Computed values

We ran HSE on H added to a threefold-coordinated C atom (bonded to three Si) near the 4H-SiC(11-20)–SiO$_{2}$ interface (0.9 Å into the 4H-SiC from interface 1) (remark: one site in one model; a lower structure may be missing; this method missed its lab check) and found that its ΔE$_{pass}$ (molecular H$_{2}$ reference, E$_{F}$ at 4H-SiC midgap, negative if exothermic) is -2.20 eV.

When an O vacancy with added H near the interface of amorphous HfO2 on amorphous InGaZn4O7 (0.1 Å into the amorphous InGaZn4O7 from interface 2) is calculated with r²SCAN (remark: one site in one model; a lower structure may be missing; the passivant doesn't stay bonded at the defect; includes a wider rearrangement of the stack; its depth differs with its charge; not checked against measurements), the passivation reaction energy referenced to H$_{2}$ molecules, with the Fermi level at mid-gap of amorphous InGaZn$_{4}$O$_{7}$ (negative = exothermic) is -1.64 eV.

When oxygen-vacancy–hydrogen complex near the interface of an amorphous Al$_{2}$O$_{3}$ film on amorphous In$_{3}$GaZn$_{2}$O$_{8}$ (0.4 Å into the amorphous Al2O3 from interface 1) is calculated with HISS (remark: one site in one model; a lower structure may be missing; the passivant doesn't stay bonded at the defect; includes a wider rearrangement of the stack; its depth differs with its charge; not checked against measurements), the passivation reaction energy referenced to H$_{2}$ molecules, with the Fermi level at mid-gap of amorphous In$_{3}$GaZn$_{2}$O$_{8}$ (negative = exothermic) is -1.76 eV.

We ran HSE06+D3(BJ) on the oxygen dangling bond (two hafnium neighbors) with added hydrogen close to the interface of amorphous HfO$_{2}$ on single-layer WSe$_{2}$ (1.2 Å into the amorphous HfO2 from interface 2) (remark: one site in one model; a lower structure may be missing; not checked against measurements) and found that its passivation reaction energy (negative if exothermic) exchanging atoms with H2 molecules (Fermi level at mid-gap of monolayer WSe2) is -1.46 eV.